InVO$_{4}$(001) deposited on BiScO$_{3}$(010)
functional: r²SCAN+rVV10 with HSE06 band edges
valence band step from BiScO$_{3}$ to InVO$_{4}$: -0.604 eV
conduction band step from BiScO$_{3}$ to InVO$_{4}$: 0.459 eV

Fd-3m Si(111) on F-43m BeS(110)
functional: r²SCAN+rVV10 with HSE06 band edges
valence band step from BeS to Si: 2.15 eV
conduction band step from BeS to Si: -0.816 eV